Simulation summary

r²SCAN+D3(BJ) run on ordered HfSe1.75Te0.25 (space group P3m1), P_{Se} (site 4 of 7), 1-in-21 replacement finished: lattice constant a = 3.763 Å, lattice constant c = 24.84 Å, mean distance from the doped site to its 3 nearest neighbours = 2.531 Å, change in volume per atom = -1.336 %
r²SCAN run on Cu3Ni (space group R-3m), Au_{Cu} (site 3 of 4), 16.7% Au doping finished: lattice constant a = 2.609 Å, lattice constant c = 49.61 Å, mean distance from the doped site to its 12 nearest neighbours = 2.693 Å, change in volume per atom = 9.500 %